First-principles data

[RPBE ΔSCF on r2SCAN+rVV10 geometries] bare Mo(110), surface Mo atom (bonded to 10 Mo, and to 2 C and N of the adsorbate; 0.1 Å below the adsorbate-free surface's top heavy atom) beside intact adsorbed benzotriazole, coverage 0.89 per nm² (remark: its lab check passed, but had no case like this): EB(Mo 3d5/2) (EF = 0, calibrated to one experimental line) = 227.74 eV, Mo 3d5/2 binding energy shift relative to the substrate peak = -0.16 eV
[r²SCAN] wurtzite GaN with Ca on 16.7% of the cation sites and Si on 16.7% of the cation sites, stress-free, one quasi-random Ga32Ca8Si8N48 cell, single domain (remark: the same calculation in r2SCAN+rVV10 missed its lab check; functionals disagree widely): piezoelectric modulus d33 = 3.4 pm/V, d33,f of a substrate-clamped film along the c axis = 2.06 pm/V
[HISS] an O vacancy in amorphous In-Ga-Zn oxide (In:Ga:Zn = 2:1:1), 171-atom sample no. 4 (remark: a learned potential made the glass; not checked against measurements; the highest saddle's energy is only estimated; corrected for the glass's own relaxation): long-range diffusion barrier relative to the most stable site, q = +2 = 1.16 eV
[ωB97M-V//r2SCAN+rVV10] a-Ta2O5 (4.7 OH/nm²), reaction [C4H9S]* + Ru(EtCp)2 → EtCp* + [C4H9S]Ru(EtCp) (Ru(EtCp)2 = bis(ethylcyclopentadienyl)ruthenium) at a full inhibitor layer of butanethiol (bound by BuSH + OH* → C4H9S* + H2O; 3.1 per nm²), 1.27 nm² cell (remark: not checked against measurements; from a constrained structure, not a true saddle; one patch of a glass that a learned potential made; the slab has a lower form): transition-state level, with the zero of energy at the separated reactants = 2.19 eV, ETS − EIS, with the adsorbed state as initial state (IS) = 3.19 eV
[ωB97M-V/SMD//B3LYP-D4 with 12 explicit outer waters] aqueous ligand substitution [SbF4(H2O)]⁻ + F⁻ → [SbF5]²⁻ + H2O (remark: this method missed its lab check; the method's mean absolute error on like measurements is 1.8 log units): base-10 logarithm of the binding constant K at 25 °C = -3.5, standard molar Gibbs energy of reaction at 25 °C = 19.8 kJ mol⁻¹
[HSE06-D3(BJ)//r2SCAN+rVV10 with a CCSD(T) cluster correction] a-SiO2 (4.1 OH/nm²), etch step (*O)SiF3 + HBr(g) → *OH + SiBrF3(g) (HBr breaking the last Si-O back bond; once the site has reacted with 2 HF), at the Si that starts bonded to F at 1.56, F at 1.57, F at 1.57 and O at 1.60 Å, whose 1.60 Å bond breaks, 1.45 nm² cell (remark: not checked against measurements; one patch of a glass that a learned potential made; one site of one small amorphous model; the surface is metastable, as it has a lower form): energy change on adsorption of the intact reactant (negative if bound) = -0.39 eV, reaction energy from separated reactants to separated products = 0.66 eV, reaction energy from separated reactants to adsorbed products = 0.24 eV
[ωB97M-V//ωB97X-D3(BJ)] gaseous Cu(NH2)(acac)⁺, singlet, cation of: (acetylacetonato)(amido)copper (remark: a ground state's spin is unsure; spin-contaminated): triplet energy relative to the singlet (without ZPE) = 0.09 eV
[HSE06] A-La2O3, Cu substituting for La, in its lowest form at each charge (remark: not checked against measurements): charge-state transition level (0/-1) referenced to the VBM = 1.52 eV, rate of change with pressure of ET − EV for the (0/-1) level = 6 meV/GPa, d[EC − ε(0/-1)]/dP = -1 meV/GPa
[ωB97M-V/SMD//B3LYP-D4] B-O bond-breaking step in the etching of borosilicate glass by aqueous HF + H3O⁺ (cluster model B(OH)2-OSi(OH)3), 3 further explicit waters, etchant at 1 mol/L, its parts already together, associative path (remark: this method missed its lab check): activation free energy at 25 °C (largest rise from the reactants or any earlier minimum) = 46.7 kJ mol⁻¹, log10 of the Eyring rate constant per bond (s⁻¹) at 25 °C and 1 M preassociated etchant = 4.6
[r2SCAN on r2SCAN+rVV10 geometries] bare α-Al2O3 (0001) substrate, surface Al atom (bonded to 3 O, and to F of the adsorbate; 0.2 Å above the adsorbate-free surface's top heavy atom) beside intact adsorbed CF4, coverage 0.73 per nm²: Bader charge on Al in the ground state = 2.47 e, Al Bader charge (core-hole state, incl. hole charge) = 2.95 e
[HISS] InGaZnO4 (space group P2/m), vacancy of Ga, with its cations ordered, net spin 1 μB at charge 0 and 0 μB at charge -1 (remark: one charge is never the lowest (negative U); the same atoms are lower as another defect): ΔQ in the one-dimensional configuration coordinate diagram (0/-1) = 3.42 amu^½ Å, maximum atomic displacement between charge states 0 and -1 = 0.26 angstrom
[optB88-vdW//rev-vdW-DF2] the reaction NH3* + Cl* → NH2* + HCl* on Ru(0001) (remark: not checked against measurements): reaction energy with each species adsorbed separately = 1.80 eV
[PBE0-D3(BJ)//ωB97X-D3(BJ)] gas-phase ion-pair formation e⁻ + La(tBu)Cl2 → La(tBu)Cl⁺ (rearranged) + Cl⁻ + e⁻ (remark: not checked against measurements): thermochemical threshold at 0 K = 6.85 eV
[r²SCAN] one N atom replacing one O atom in a-Ga2O3, at an O site originally bonded to Ga at 1.82 Å, Ga at 1.87 Å, Ga at 2.16 Å (remark: a learned potential made the glass; not checked against measurements, and a related check on crystals missed; one site in one model): charge-state transition level (+1/-1) referenced to the VBM = 0.81 eV
[PW6B95-D3(BJ)//ωB97X-D3(BJ)] pre-reactive complex for gas-phase ligand exchange between MoF6 and AlCl3 to form MoClF5 and AlCl2F, singlet (remark: not checked against measurements): H(298 K) − ΣH(free reactants, 298 K) = -43.3 kJ mol⁻¹
[r2SCAN ΔSCF] amorphous multicomponent oxide with In, Ga and Zn cations in a mole ratio of 1:3:6, O atom (neighbours Ga at 1.88 Å (which has 5 O), Zn at 2.00 Å (4 O), In at 2.11 Å (5 O); 2.81 Å from the defect) at interstitial H (charge -1; as H on metal; nearest metals Zn at 1.7 Å, In at 1.9 Å, Zn at 2.8 Å, Zn at 2.9 Å and Zn at 3.2 Å) (remark: not checked against measurements; a learned potential made the glass; usually not the lowest form at this charge; without the cell's charged background, about 0.2 eV higher per unit of positive charge): O 1s core-level binding energy shift relative to the O average in the defect-free film = -0.70 eV
[one-shot HSE06 on r2SCAN+rVV10 orbitals and geometries] m-ZrO2 (110) slab in vacuum (P21/c, 8 cation layers), with 1 HCl taken up on each face per 39 Å² cell (remark: not checked against measurements; sensitive to the arrangement of H; the k-mesh can miss a band edge): χ (bulk CBM, two-surface average) = 3.56 eV
[r2SCAN+rVV10] m-Hf0.5Zr0.5O2 (-111) slab in vacuum (P21/c, 2 cation layers), Hf and Zr in alternate planes, in-plane lattice relaxed, with areas as cut, bare (remark: not checked against measurements): effective coordination number in cation layer 1, counted from the surface with the higher vacuum level = 6.0, effective coordination number in cation layer 2, counted from the surface with the higher vacuum level = 6.0
[r²SCAN] amorphous In-Ga-Zn oxide (In:Ga:Zn = 4:1:1), In atom (bonded to 6 O; 2.56 Å from the defect) at interstitial H (charge +1; as a hydroxyl; nearest metals In at 2.3 Å, In at 2.6 Å, Zn at 2.6 Å, In at 2.6 Å and In at 2.8 Å) (remark: such values missed their lab check, which had only other elements; a learned potential made the glass): ¹¹⁵In nuclear quadrupole coupling constant (C_Q) = -155 MHz, EFG asymmetry parameter η = 0.63
[RPBE + transition-state theory with a kT/h prefactor] near-interface Si dangling-bond defect (two Ge neighbors, one Si neighbor) in HfO2/SiO2/strained Si0.75Ge0.25(001) (lattice-matched in plane to Si), 0.6 Å into the Si0.75Ge0.25 from interface 4, the lower (001) face of Si0.75Ge0.25 against SiO2, total charge 0, reaction: Si-H + HF → Si-F + H2 (remark: one path at one site in one model; not checked against measurements): common logarithm of the forward rate coefficient in s⁻¹, with zero-point correction, at 125 °C = -4.3, common logarithm of the forward rate coefficient in s⁻¹, with zero-point correction, at 400 °C = 3.0
[B2GP-PLYP-D3(BJ)//ωB97X-D3(BJ)] HfF4⁻ + PH3⁺ ion-pair channel of gas-phase HfF4(PH3) under electron impact (remark: not checked against measurements): thermochemical threshold at 0 K = 9.78 eV
[BEEF-vdW on rev-vdW-DF2 geometries] bare monoclinic WO3(001) substrate, ordered monolayer of the sulfonic acid C12H26O3S (R-SO3H → RSO3* + H*, R = dodecyl, H* on a surface anion), 1.84 molecules per nm², 1 per cell (remark: this kind of calculation missed its lab check; such changes were mostly too negative; protons moved, so the layer isn't quite the equation's product): coating-induced work function change Δφ from the vacuum level shift under flat-band conditions = -0.60 eV
[ωB97M-V//ωB97X-D3(BJ)] gas-phase reaction ZrCl4 + N2H4 → Zr(NH2NH)Cl3 + HCl: Eckart tunneling correction factor for the highest transition state at 100 °C = 1, Eckart tunneling correction factor for the highest transition state at 200 °C = 1, Eckart tunneling correction factor for the highest transition state at 300 °C = 1, Eckart tunneling correction factor for the highest transition state at 400 °C = 1
[ωB97M-V//ωB97X-D3(BJ)] FNO → NF + O (gas phase) (remark: not checked against measurements): bond strength (BDE, 0 K) = 5.78 eV
[CCSD(T)//ωB97X-D3(BJ)] gas-phase dissociative electron attachment e⁻ + Mg(SMe)2 → Mg(SMe)⁻ + SMe (remark: not checked against measurements): thermochemical threshold at 0 K = 1.79 eV
[scalar-relativistic Hartree-Fock] isolated neutral Nb–Ba atom pair, lowest electronic state found, relative to the separate atoms (remark: not checked against measurements): interaction energy at a separation of 2.4 Å = 1.279 eV, interaction energy at a separation of 2.6 Å = 0.431 eV
[r2SCAN+rVV10 + transition-state theory with a kT/h prefactor] regular Al-O bonding site near the all-amorphous interface of Al2O3 on InGa3Zn2O8, 0.1 Å into the amorphous InGa3Zn2O8 from interface 1, total charge 0, reaction: among the atoms of Al-O + H2, a step that breaks In-O and H-H and forms In-H, Zn-O and O-H (remark: one path at one site in one model; a more direct path may be much lower; not checked against measurements): common logarithm of the forward rate coefficient in s⁻¹, with zero-point correction, at 125 °C = 2.2, common logarithm of the forward rate coefficient in s⁻¹, with zero-point correction, at 400 °C = 6.8
[HSE06 + Boltzmann transport with a constant mean free path] hexagonal La10Si8O3 (space group P6/mmm), r2SCAN structure (remark: not checked against measurements): transverse Lorentz-force magnetoresistance Δρ/ρ (mean over three axes, B × MFP = 100 T nm) = 5.6 %, transverse Lorentz-force magnetoresistance Δρ/ρ (mean over three axes, B × MFP = 1000 T nm) = 110 %, relative resistivity change from orbital motion in a longitudinal magnetic field, averaged over three axes at Bℓ = 100 T nm = 3.4 %, relative resistivity change from orbital motion in a longitudinal magnetic field, averaged over three axes at Bℓ = 1000 T nm = 39 %
[r²SCAN] tetragonal (P42/nmc) Hf0.5Zr0.5O2 with S on 6.25% of the anion sites, stress-free, one quasi-random Hf16Zr16O60S4 cell (remark: the same calculation in r2SCAN+rVV10 missed its lab check; the tetragonal cell is distorted, and is tetragonal only on average): direction-averaged clamped-strain static permittivity = 40.0, minimum principal value of the static relative permittivity tensor at fixed strain = 20.9, middle principal static relative permittivity at fixed strain = 38.2, largest eigenvalue of the static dielectric tensor at fixed strain = 60.9
[ωB97M-V//ωB97X-D3(BJ)] gaseous SnMe2I2, name: diiododimethyltin: ΔE_relax (cation, neutral geometry → rearranged cation geometry) = -0.72 eV
[ωB97M-V/SMD//B3LYP-D4] Ga–P hydrolysis (cluster: Ga(OH)2(H2O)-PH2, model for: GaP, reagent and solvent: water), 1 further explicit water, in pure water, hydrolysis (remark: this method missed its lab check; the metal has fewer neighbors than in many solids, so may react far more easily than its film; the metal may hold too few waters; ωB97M-V's barriers on metals are below measured ones): in vacuo electronic energy contribution to the free energy of activation at 25 °C = 10.2 kJ mol⁻¹, continuum solvation contribution to ΔG‡ at 25 °C = 28.0 kJ mol⁻¹, contribution of the zero-point energy change to the free energy of activation at 25 °C = -3.4 kJ mol⁻¹, finite-temperature enthalpy correction to the Gibbs free energy barrier (without ZPVE) at 25 °C = -5.0 kJ mol⁻¹, ΔG‡ − ΔH‡ at 25 °C (entropic term, −TΔS‡) = 45.5 kJ mol⁻¹
[RPBE//rev-vdW-DF2] SiH2I* dissociation to SiH2* + I* at the (111) surface of copper (remark: not checked against measurements): reaction energy with each species adsorbed separately = -0.11 eV